Task: estimate the DFT-LDA result for SiO2 in I-42d (+2% uniaxial strain along [110]).
Answer: average high-frequency dielectric constant 2.213 and orientationally averaged refractive index in the long-wavelength limit 1.488
Experiment gives unstrained SiO2 (cristobalite) a refractive index of 1.487 (at 589 nm). Experiment gives unstrained SiO2 (phase not stated) an electronic permittivity of 2.37.

Q: What does GGA-PBEsol give for cubic MgCdAl$_4$O$_8$ in F$\bar{4}$3m?
A: The average high-frequency dielectric constant is 3.401, the orientationally averaged refractive index in the long-wavelength limit is 1.844 and the optical birefringence (extraordinary minus ordinary) is 0.000.

Q: What does GGA-PBEsol give for cubic KNa$_2$P in Fm$\bar{3}$m (remark: doubtful)?
A: The average high-frequency dielectric constant is 7.060 and the orientationally averaged refractive index in the long-wavelength limit is 2.657.

Q: What does r²SCAN+D3(BJ) give for monoclinic Lu$_2$Si$_2$O$_7$ in P2$_1$/c?
A: The average high-frequency dielectric constant is 3.133 and the orientationally averaged refractive index in the long-wavelength limit is 1.770.
Measurements on Lu2Si2O7 (C2/m) find a refractive index of 1.74 (Ce-doped).

Task: estimate the GGA-PBEsol result for monoclinic InScGaAl$_2$N$_5$ in Cm.
Answer: average high-frequency dielectric constant 6.011 and orientationally averaged refractive index in the long-wavelength limit 2.452

Task: estimate the EV93 result for orthorhombic Rb$_2$CdI$_3$Cl in Immm.
Answer: average high-frequency dielectric constant 3.292 and orientationally averaged refractive index in the long-wavelength limit 1.814

Task: estimate the r²SCAN result for Na2LiTaO4 in Cm.
Answer: average high-frequency dielectric constant 3.339 and orientationally averaged refractive index in the long-wavelength limit 1.827

Q: What does GGA-PBEsol give for tetragonal Ba$_2$HfS$_4$ in I4/mmm (-2.25% (001) biaxial strain, out-of-plane dimension fixed) (remark: doubtful)?
A: The average high-frequency dielectric constant is 7.821 and the orientationally averaged refractive index in the long-wavelength limit is 2.797.

Q: What does GGA-PBEsol give for tetragonal SrAl$_2$Se$_4$ in P4/nbm?
A: The average high-frequency dielectric constant is 5.772, the orientationally averaged refractive index in the long-wavelength limit is 2.402 and the optical birefringence (extraordinary minus ordinary) is 0.177.

Q: What does GGA-PBEsol give for triclinic MgGa$_2$Te$_3$Se in P1?
A: The average high-frequency dielectric constant is 8.754 and the orientationally averaged refractive index in the long-wavelength limit is 2.959.

Task: estimate the r²SCAN result for rocksalt MgSe (under uniaxial strain of -3% in the [111] direction).
Answer: average high-frequency dielectric constant 5.767, orientationally averaged refractive index in the long-wavelength limit 2.401 and optical birefringence (extraordinary minus ordinary) -0.013
Measurements on unstrained MgSe (rock salt, Fm-3m) find a refractive index of 2.44 (at 589 nm). Measurements on unstrained MgSe (rock-salt, Fm-3m) find an electronic permittivity of 5.95.

Q: What does HLE16 give for tetragonal Be$_2$ZnHgS$_4$ in P$\bar{4}$2m?
A: The average high-frequency dielectric constant is 5.018 and the orientationally averaged refractive index in the long-wavelength limit is 2.240.

Q: What does r²SCAN+D3(BJ) give for BeCdSi2P4 in I-4?
A: The average high-frequency dielectric constant is 9.392 and the orientationally averaged refractive index in the long-wavelength limit is 3.065.

Task: estimate the AM05 result for hexagonal CdHOBr in P6$_3$mc (+1.5% (0001) biaxial strain).
Answer: average high-frequency dielectric constant 4.207, orientationally averaged refractive index in the long-wavelength limit 2.051 and optical birefringence (extraordinary minus ordinary) -0.094

Task: estimate the GGA-PBEsol result for monoclinic Hg$_3$TeS$_2$ in C2 (remark: doubtful).
Answer: average high-frequency dielectric constant 11.51 and orientationally averaged refractive index in the long-wavelength limit 3.392

Task: estimate the GAM result for trigonal Ga$_5$AlN$_6$ in P3m1.
Answer: average high-frequency dielectric constant 5.305, orientationally averaged refractive index in the long-wavelength limit 2.303 and optical birefringence (extraordinary minus ordinary) -0.004

Q: What does r²SCAN give for K4Pd2Te3Se in Cm (remark: doubtful)?
A: The average high-frequency dielectric constant is 6.780 and the orientationally averaged refractive index in the long-wavelength limit is 2.604.

Task: estimate the GGA-PBEsol result for monoclinic Ca$_3$WO$_6$ in C2/m (under uniaxial strain of +1.5% in the [100] direction).
Answer: average high-frequency dielectric constant 4.404 and orientationally averaged refractive index in the long-wavelength limit 2.099

Q: What does GGA-PBEsol give for monoclinic MgZnHfO$_4$ in Cm?
A: The average high-frequency dielectric constant is 3.820 and the orientationally averaged refractive index in the long-wavelength limit is 1.954.

Q: What does GGA-PBEsol give for tetragonal MgCdSe$_2$ in P$\bar{4}$m2 (+1.5% (100) biaxial strain) (remark: doubtful)?
A: The average high-frequency dielectric constant is 6.037 and the orientationally averaged refractive index in the long-wavelength limit is 2.457.

Task: estimate the GGA-PBEsol result for trigonal BaPb$_2$Te$_3$ in P$\bar{3}$m1 (remark: doubtful).
Answer: average high-frequency dielectric constant 13.81 and orientationally averaged refractive index in the long-wavelength limit 3.716

Q: What does GGA-PBEsol give for tetragonal Li$_2$AcBSe$_4$ in I$\bar{4}$2m (remark: doubtful)?
A: The average high-frequency dielectric constant is 6.875 and the orientationally averaged refractive index in the long-wavelength limit is 2.622.

Task: estimate the GGA-PBEsol result for Fr3HBr2 in P-3m1.
Answer: average high-frequency dielectric constant 2.986, orientationally averaged refractive index in the long-wavelength limit 1.728 and optical birefringence (extraordinary minus ordinary) 0.010

Task: estimate the r²SCAN+D3(BJ)-ATM result for Ba3SiSe4O in R3m.
Answer: average high-frequency dielectric constant 4.776, orientationally averaged refractive index in the long-wavelength limit 2.186 and optical birefringence (extraordinary minus ordinary) -0.199